compound  space group  system  method  result
iron digermanide (FeGe2)  P42/mnm  -  PBEsol  volume 16.2 Å³/atom
FeCr2Se4  C2/m  (010) surface, 3.6 Å film  HSE12  net magnetization 1.43 μB/atom